Formula  Space group  Case  Theory  Remark  Result
In3GaAlP5  R3m  -  LDA  -  mean atomic volume 23 Å^3/atom
ZnTe  F-43m  +2.25% shear strain between [110] and [001]  WC  -  total energy per atom referenced to zero strain 1.429 meV/atom; shear stress τ 0.724 GPa
Be₄Zn₂S₃Se₃  P3m1, trigonal  -  r2SCAN+SOC  -  heat of formation -1.0 eV/atom
RbNaCdSnS4  I-4  -  PET-OMAD-S (machine-learned potential)  -  lowest zone-center optical phonon frequency (negative if imaginary) 52.50 cm^-1
YIrH₆  R-3m, rhombohedral  -  revTPSS  -  calculated VBM–CBM gap 2.1 eV
Zr₂GeSiO₈  C2/m, monoclinic  -  PBEsol  doubtful  orientationally averaged electronic relative permittivity ε_r,∞ 4.798; static refractive index n(0) averaged over directions 2.191
Rb2KPdCl5F  Cm  -  r²SCAN  -  calculated VBM–CBM gap 0.0 eV
In₃Ga₂AsSb₄  R3m, rhombohedral  [0001] axis strained uniaxially by -1.5%  LDA  -  total energy per atom referenced to zero strain 1.790 meV/atom; tension-positive uniaxial stress -1.275 GPa
As₂TlO₄F  C2/m, monoclinic  -  PBEsol  -  heat of formation -1.0 eV/atom
wurtzite InN  P63mc  +5.4% shear strain between [1-100] and [11-20]  r²SCAN  -  total energy per atom referenced to zero strain 8.058 meV/atom; shear stress τ 3.043 GPa
Cd₂Zn₂S₃Se  R3m, rhombohedral  -  PBEsol  -  heat of formation -0.7 eV/atom
Ni₃Co₂Cu  P-3m1, trigonal  -  PBEsol+SOC  -  magnetic moment 0.8 μB/atom
Pb₃HgTe₄  R3m, rhombohedral  -  r2SCANh  -  calculated VBM–CBM gap 1.1 eV
Al₄AsSbBi₂  P2/m, monoclinic  -  PET-MAD-S 1.6 (machine-learned potential)  -  lowest zone-center optical phonon frequency (negative if imaginary) 29.95 cm^-1
Zr3Sb  Pm-3m  -  PBEsol  -  mean atomic volume 21 Å^3/atom
Mg₆CuAl  Amm2, orthorhombic  -  LDA  -  mean atomic volume 19 Å^3/atom